Computed values

crystal & space group & case & theory & remark & principal ²⁹Si hyperfine value (smallest in size) [MHz] & principal ²⁹Si hyperfine value (middle in size) [MHz] & principal ²⁹Si hyperfine value (largest in size) [MHz] \\
\hline
zinc-blende carborundum & - & Au_Si, 3C polytype, charge 0, spin 3/2, about Td symmetry, nucleus: Si with 4 C at 1.88 to 1.89 Å, 6.18 Å from the atom with the most spin, mean of 12 alike & HSE06 & the isotropic part lacks core polarization & -0.22 & -0.28 & -1.19 \\
elemental silicon & - & (Ga_Si + S_Si) complex, charge 0, spin 1/2, about C3v symmetry, nucleus: Si with 4 Si at 2.35 to 2.37 Å, 3.78 Å from the atom with the most spin, mean of 6 alike & HSE06 & probably depends on the cell's size; the isotropic part lacks core polarization & -16.1 & -17.2 & -19.3 \\
zircon-type hafnium orthosilicate & - & Co_Hf, charge -3, spin 1, about C2v symmetry, nucleus: Si with 4 O at 1.59 to 1.64 Å, 3.77 Å from the atom with the most spin, mean of 2 alike & HSE06 & the isotropic part lacks core polarization & -0.40 & -0.60 & -1.48 \\
tetragonal zirconium orthosilicate & I41/amd & (La_Zr + N_O) complex, charge +1, spin 1/2, about C1 symmetry, nucleus: Si with 3 O at 1.59 to 1.60 Å and 1 N at 1.81 Å, 1.81 Å from the atom with the most spin & HSE06 & a lower, rearranged state exists; the isotropic part lacks core polarization & 1.40 & 9.98 & 10.3 \\
Si2N2O & Cmc21 & Ni on Si's site, charge +1, spin 5/2, about C1 symmetry, nucleus: Si with 1 O at 1.61 Å and 3 N at 1.71 to 1.74 Å, 3.09 Å from the atom with the most spin, mean of 2 alike & HSE06 & the isotropic part lacks core polarization & 4.65 & 5.19 & 5.59 \\